ScPt2Cd [Fm-3m] / r2SCAN / E_form: -0.90 eV/atom
Na2TiTeO6 [P-31c] / r2SCAN / E_form: -2.11 eV/atom